Simulation summary

otherwise bare InAs(110), reaction SiH3* → SiH2* + H* (decomposition of an adsorbed fragment; the group's H moves to a surface In atom that is two bonds from its site, and its Si atom bonds to a surface As atom that is bonded to its site) at two bonded surface atoms (In-SiH3 and As-H), 1.57 nm² slab cell; r2SCAN+rVV10; length of the new H-In bond in the product 1.73 Å; length of the new Si-As bond in the product 2.37 Å